{"formula": "HfTiZr2Te8", "case": "sheet", "xc": "PBEsol", "theoretical E_gap [eV]": 0.00}